Calculated properties

ThPtAl in P-62m, No. 189, (10-10)-oriented surface, thickness t = 12.5 Å by PBEsol -> DOS near EF (about ±0.2 eV) 0.695 states/eV per atom
WB4 in P6_3/mmc, No. 194, (10-10)-oriented surface, thickness t = 10.2 Å by r2SCAN+SOC -> DOS near EF (about ±0.2 eV) 0.219 states/eV per atom
BaLaSi2 in Cmcm, (100) surface, 4.6 Å film by r2SCAN (remark: doubtful) -> DOS near EF (about ±0.2 eV) 0.770 states/eV per atom
Nb8V2Mo in C2/m, No. 12, (100)-oriented surface, thickness t = 15.1 Å by HSE06 -> DOS near EF (about ±0.2 eV) 0.994 states/eV per atom
YRe4Si2 in P4_2/mnm, No. 136, (001)-oriented surface, thickness t = 8.2 Å by r2SCAN -> DOS near EF (about ±0.2 eV) 0.570 states/eV per atom
Zr4CoPt in I422, No. 97, (100)-oriented surface, thickness t = 6.5 Å by LDA -> DOS near EF (about ±0.2 eV) 1.211 states/eV per atom
Ti3MoAl2 in P-3m1, No. 164, (10-10)-oriented surface, thickness t = 11.6 Å by r2SCAN+rVV10 -> DOS near EF (about ±0.2 eV) 0.647 states/eV per atom
rock-salt GaTe in Fm-3m, (001) surface, 14.5 Å film by HSE06 -> DOS near EF (about ±0.2 eV) 0.330 states/eV per atom
MnSn in P6/mmm, No. 191, (10-10)-oriented surface, thickness t = 16.9 Å by HSE06 -> DOS near EF (about ±0.2 eV) 0.398 states/eV per atom, spin polarization near EF -19.82 %, largest single-site spin moment (m_max) 4.168 μ_B
Nb3Au in P4/mmm, No. 123, (110)-oriented surface, thickness t = 9.5 Å by optB88-vdW (remark: doubtful) -> DOS near EF (about ±0.2 eV) 1.042 states/eV per atom
V7Mo2 in C2/m, No. 12, (100)-oriented surface, thickness t = 13.5 Å by r2SCAN -> DOS near EF (about ±0.2 eV) 1.210 states/eV per atom
MnCoNiSe3 in P2_1/m, No. 11, 2D form, 2L by SOGGA (remark: doubtful) -> DOS near EF (about ±0.2 eV) 0.693 states/eV per atom, spin polarization near EF 25.62 %, largest single-site spin moment (m_max) 3.104 μ_B
MoRuAl4 in Cmmm, No. 65 by r2SCAN -> DOS near EF (about ±0.2 eV) 0.863 states/eV per atom
ScCoC2, (100) film, about 12 Å thick by HISS -> DOS near EF (about ±0.2 eV) 0.097 states/eV per atom
Ni3Sn in I4/mmm, (100) surface, 5.6 Å film by LDA -> DOS near EF (about ±0.2 eV) 1.295 states/eV per atom
HfPt7 in I4/mmm, No. 139 by vdW-DF3-opt2 -> DOS near EF (about ±0.2 eV) 0.898 states/eV per atom